Computed values

According to DFT (r2SCAN), PdTa2O6 (Cmmm) has a mean density of states in a window of roughly ±0.4 eV centred on E_F of 0.404 states/eV per atom and an energy relative to the P42/mnm ordering of 43.88 meV/atom.

At the r2SCAN-L level, Sr3Zn6Al3SiGe2 (C2) shows a mean density of states in a window of roughly ±0.4 eV centred on E_F of 0.231 states/eV per atom.

At the PBEsol+SOC level, CeAg2In (P4_2/mmc) shows a mean density of states in a window of roughly ±0.4 eV centred on E_F of 2.203 states/eV per atom, a largest local magnetic moment (spin contribution) of 0.909 μB, a maximum absolute local orbital moment of 0.714 μB and an energy relative to the Fm-3m ordering of 229.1 meV/atom. In the lab, CeAg2In (L21 type (Heusler), Fm-3m) shows an ordered moment of 0.97 μB (for Ce, 2.2 K, neutron diffraction).

At the r2SCAN-L level, ordered Hf0.5Ti0.5ZrCoSi3 (Cm) shows a mean density of states in a window of roughly ±0.4 eV centred on E_F of 0.714 states/eV per atom.

At the MS0 level, Re3SnS4Te4 (R3m) shows a mean density of states in a window of roughly ±0.4 eV centred on E_F of 0.397 states/eV per atom.

At the hybrid DFT (HSE06) level, TiNbW2Al12 (Pmmm) (+1.5% strain along [100], no Poisson relaxation) shows a mean density of states in a window of roughly ±0.4 eV centred on E_F of 0.249 states/eV per atom.

At the HSE12 level, Pt7Ni5 (Pmm2) (+2% biaxial strain in the (010) plane) shows a mean density of states in a window of roughly ±0.4 eV centred on E_F of 0.310 states/eV per atom, a spin polarisation near the Fermi level of -9.54 % and a largest local magnetic moment (spin contribution) of 1.449 μB.

At the OFR2 level, La3Pd4Ag4 (Immm) shows a mean density of states in a window of roughly ±0.4 eV centred on E_F of 0.484 states/eV per atom.

At the DFT (PBEsol) level, Nb4MoSi3C8 (P3m1) (+1.6% biaxial (0001) strain at constant perpendicular cell length) (remark: doubtful: the average over energy may be far from the value at the Fermi level itself, and can even change the other way) shows a mean density of states in a window of roughly ±0.4 eV centred on E_F of 0.466 states/eV per atom.

According to DFT (PBEsol), W5MoN6 (P3m1) (+2% biaxial strain in the (0001) plane, other dimensions held) has a mean density of states in a window of roughly ±0.4 eV centred on E_F of 0.703 states/eV per atom, a strain energy per atom of 17.05 meV/atom and a mean biaxial stress (tension positive) of 11.25 GPa.

According to hybrid DFT (HSE06), YMn3Ga9 (C2/m) (+1.5% [001] uniaxial strain) has a mean density of states in a window of roughly ±0.4 eV centred on E_F of 0.312 states/eV per atom, a spin polarisation near the Fermi level of -25.00 % and a largest local magnetic moment (spin contribution) of 3.549 μB.

According to hybrid DFT (HSE06), HfNi6Ge6 (P6/mmm) (+0.75% biaxial strain in the (0001) plane) has a mean density of states in a window of roughly ±0.4 eV centred on E_F of 0.388 states/eV per atom, a strain energy per atom of 1.306 meV/atom and a mean biaxial stress (tension positive) of 2.297 GPa.

At the DFT (r2SCAN) level, Ti3Ru2Cu (I4/mmm) (I4/mmm chemical order, 67% hetero-pairs) shows a mean density of states in a window of roughly ±0.4 eV centred on E_F of 0.638 states/eV per atom and an energy relative to the P4/mmm ordering of 15.63 meV/atom.

According to DFT (PBEsol), Mo7Rh6 (R-3m) has a mean density of states in a window of roughly ±0.4 eV centred on E_F of 0.886 states/eV per atom.

According to DFT (r2SCAN), NbV7B8 (C2) (+1% (001) biaxial strain) has a mean density of states in a window of roughly ±0.4 eV centred on E_F of 0.349 states/eV per atom, a strain energy per atom of 4.101 meV/atom and a mean biaxial stress (tension positive) of 6.854 GPa.

According to v2-sregTM, TiCr2NbO8 (C222) (pressure: 1.5 GPa) has a mean density of states in a window of roughly ±0.4 eV centred on E_F of 0.201 states/eV per atom, a spin polarisation near the Fermi level of 99.89 % and a largest local magnetic moment (spin contribution) of 2.384 μB.

According to PBEsol+SOC, Mn3Se4 (Fd-3m) has a mean density of states in a window of roughly ±0.4 eV centred on E_F of 0.511 states/eV per atom, a largest local magnetic moment (spin contribution) of 3.930 μB and a maximum absolute local orbital moment of 0.025 μB.

At the TPSS level, WTeO6 (P4/mmm) shows a mean density of states in a window of roughly ±0.4 eV centred on E_F of 0.165 states/eV per atom.

At the DFT (r2SCAN) level, W2O5 (C2/c) shows a mean density of states in a window of roughly ±0.4 eV centred on E_F of 0.360 states/eV per atom.

At the optB88-vdW level, HfTa3Nb2Ru6 (P4mm) shows a mean density of states in a window of roughly ±0.4 eV centred on E_F of 0.872 states/eV per atom.

At the HISS+SOC level, ordered Mg2Ir2GaSi0.5Ge0.5 (I4mm) shows a mean density of states in a window of roughly ±0.4 eV centred on E_F of 0.221 states/eV per atom.

According to DFT (PBEsol), Y2Ag2MgGa2 (P1) (P1 site ordering) has a mean density of states in a window of roughly ±0.4 eV centred on E_F of 0.591 states/eV per atom and an energy relative to the C2/m ordering of 37.86 meV/atom.

At the DFT (PBEsol) level, Ta3Tl2S6 (R32) shows a mean density of states in a window of roughly ±0.4 eV centred on E_F of 0.272 states/eV per atom.

According to hybrid DFT (HSE06), YCu7O12 (Im-3) has a mean density of states in a window of roughly ±0.4 eV centred on E_F of 0.210 states/eV per atom.